Compound  Case  Functional  Unit cell dimension a [angstrom]  b-axis length [angstrom]  Unit-cell parameter c [angstrom]  Average of the 3 shortest interatomic distances from the doping site [angstrom]  ΔV/V (per-atom volumes) [%]
alpha-germanium selenide  Pt at the Ge position, 12.5% Pt doping  r²SCAN+rVV10  10.66  3.954  4.378  2.429  -3.007